Calculated properties

With r²SCAN, we obtain for molybdenum at the Σ9 (114)[1-10] symmetric tilt grain boundary in fcc iridium (solute concentration at the boundary of 1 atom/1.25 nm²) (remark: not checked against measurements; the parted cell's thin grains changed as it relaxed) a solute energy at the most stable free-surface site on either side of the fracture, relative to substitutional solution in bulk Ir (negative = segregates) of -0.38 eV. Calculations on interfacial W in the Ir(111)/two-layer graphene coincidence supercell (0.83 nm² per solute atom, 13:16 coincidence of surface unit cells, 13.9° in-plane rotation, strain in graphene of -0.5% and -0.5%) with r2SCAN+rVV10 (remark: not checked against measurements; an idealized interface, with no sites tried inside the graphene) yield a free-surface segregation energy from a substitutional site in bulk Ir (negative if bound) (solute on the graphene fracture surface) of 9.00 eV.